optB86b-vdW on r2SCAN geometries gives In migration by the vacancy mechanism in Ta2N (space group P-31m) (on Ta's site, paired with a vacancy of Ta, rich limits set by the pure elements or spontaneous vacancies, ignoring other compounds) (remark: the same calculation in r2SCAN missed its lab check; diffusion in real samples may be far faster) an activation energy of diffusion with equilibrium vacancies (Ta-rich) of 6.08 eV and an activation energy of diffusion with equilibrium vacancies (N-rich) of 4.53 eV.
PBEsol on r2SCAN geometries gives Al migration by the vacancy mechanism in Ag (space group Fm-3m) (on Ag's site, paired with a vacancy of Ag) (remark: the same calculation in r2SCAN missed its lab check on differences between solutes) an activation energy of diffusion with equilibrium vacancies of 1.62 eV and an activation energy of diffusion at a fixed vacancy concentration of 0.63 eV.
optB86b-vdW on r2SCAN geometries predicts that iridium diffusion via vacancies in W (space group Im-3m, cubic) (on W's site, paired with a vacancy of W) (remark: the same calculation in r2SCAN missed its lab check on differences between solutes) has an activation energy of diffusion with equilibrium vacancies of 4.22 eV and an activation energy of diffusion at a fixed vacancy concentration of 0.95 eV.
optB86b-vdW on r2SCAN geometries predicts that zinc diffusion via vacancies in V2AlC (space group P63/mmc, hexagonal) (on Al's site, paired with a vacancy of Al) (remark: the same calculation in r2SCAN missed its lab check; diffusion in real samples may be far faster) has an activation energy of diffusion with equilibrium vacancies (against bulk Al) of 3.66 eV.
RPBE on r2SCAN geometries predicts that nickel diffusion via vacancies in MoP (space group P-6m2, hexagonal) (on P's site, paired with a vacancy of P, rich limits set by the pure elements or spontaneous vacancies, ignoring other compounds) (remark: the same calculation in r2SCAN missed its lab check; an upper bound; diffusion in real samples may be far faster) has an activation energy of diffusion with equilibrium vacancies (Mo-rich) of 3.27 eV and an activation energy of diffusion with equilibrium vacancies (P-rich) of 4.52 eV.
r2SCAN gives lithium diffusion via vacancies in Nb4N3 (space group I4/mmm, tetragonal) (on Nb's site, paired with a vacancy of Nb, rich limits set by the pure elements or spontaneous vacancies, ignoring other compounds) (remark: this method missed its lab check; diffusion in real samples may be far faster) an activation energy of diffusion with equilibrium vacancies (Nb-rich) of 5.20 eV and an activation energy of diffusion with equilibrium vacancies (N-rich) of 3.57 eV.
RPBE on r2SCAN geometries gives osmium diffusion via vacancies in Ta (space group Im-3m, cubic) (on Ta's site, paired with a vacancy of Ta) (remark: the same calculation in r2SCAN missed its lab check on differences between solutes) an activation energy of diffusion with equilibrium vacancies of 4.75 eV and an activation energy of diffusion at a fixed vacancy concentration of 1.80 eV.
r2SCAN gives gold diffusion via vacancies in Ti2AlN (space group P63/mmc, hexagonal) (on Al's site, paired with a vacancy of Al) (remark: this method missed its lab check; diffusion in real samples may be far faster) an activation energy of diffusion with equilibrium vacancies (against bulk Al) of 4.01 eV.
r2SCAN gives beryllium diffusion via vacancies in ScAl (space group Pm-3m, cubic) (on Al's site, paired with a vacancy of Al, rich limits set by the pure elements or spontaneous vacancies, ignoring other compounds) (remark: this method missed its lab check; the whole cell distorts, so it may depend on the cell's size; an upper bound; diffusion in real samples may be far faster) an activation energy of diffusion with equilibrium vacancies (Sc-rich) of 3.27 eV and an activation energy of diffusion with equilibrium vacancies (Al-rich) of 4.25 eV.
r2SCAN gives potassium diffusion via vacancies in HfN (space group Fm-3m, cubic) (on Hf's site, paired with a vacancy of Hf, rich limits set by the pure elements or spontaneous vacancies, ignoring other compounds) (remark: this method missed its lab check; diffusion in real samples may be far faster) an activation energy of diffusion with equilibrium vacancies (Hf-rich) of 5.33 eV and an activation energy of diffusion with equilibrium vacancies (N-rich) of 4.44 eV.
r2SCAN predicts that chromium diffusion via vacancies in W2C (space group P-31m, trigonal) (on W's site, paired with a vacancy of W, rich limits set by the pure elements or spontaneous vacancies, ignoring other compounds) (remark: this method missed its lab check; diffusion in real samples may be far faster) has an activation energy of diffusion with equilibrium vacancies (W-rich) of 4.03 eV and an activation energy of diffusion with equilibrium vacancies (C-rich) of 3.99 eV.
r2SCAN gives bismuth diffusion via vacancies in Ti2N (space group P42/mnm, tetragonal) (on Ti's site, paired with a vacancy of Ti, rich limits set by the pure elements or spontaneous vacancies, ignoring other compounds) (remark: this method missed its lab check; diffusion in real samples may be far faster) an activation energy of diffusion with equilibrium vacancies (Ti-rich) of 4.10 eV and an activation energy of diffusion with equilibrium vacancies (N-rich) of 1.90 eV.
PBEsol on r2SCAN geometries gives Si migration by the vacancy mechanism in Au (space group Fm-3m) (on Au's site, paired with a vacancy of Au) (remark: the same calculation in r2SCAN missed its lab check on differences between solutes) an activation energy of diffusion with equilibrium vacancies of 0.70 eV and an activation energy of diffusion at a fixed vacancy concentration of 0.05 eV.
optB86b-vdW on r2SCAN geometries gives scandium diffusion via vacancies in Pd2Si (space group P-62m, hexagonal) (on Pd's site, paired with a vacancy of Pd, rich limits set by the pure elements or spontaneous vacancies, ignoring other compounds) (remark: the same calculation in r2SCAN missed its lab check; diffusion in real samples may be far faster) an activation energy of diffusion with equilibrium vacancies (Pd-rich) of 2.77 eV and an activation energy of diffusion with equilibrium vacancies (Si-rich) of 1.76 eV.
PBEsol on r2SCAN geometries gives silicon diffusion via vacancies in RuTi (space group Pm-3m, cubic) (on Ti's site, paired with a vacancy of Ti, rich limits set by the pure elements or spontaneous vacancies, ignoring other compounds) (remark: the same calculation in r2SCAN missed its lab check; an upper bound; diffusion in real samples may be far faster) an activation energy of diffusion with equilibrium vacancies (Ru-rich) of 4.92 eV and an activation energy of diffusion with equilibrium vacancies (Ti-rich) of 6.43 eV.
r2SCAN predicts that tungsten diffusion via vacancies in Mo3Si (space group Pm-3n, cubic) (on Mo's site, paired with a vacancy of Mo, rich limits set by the pure elements or spontaneous vacancies, ignoring other compounds) (remark: this method missed its lab check; an upper bound; diffusion in real samples may be far faster) has an activation energy of diffusion with equilibrium vacancies (Mo-rich) of 5.48 eV and an activation energy of diffusion with equilibrium vacancies (Si-rich) of 5.04 eV.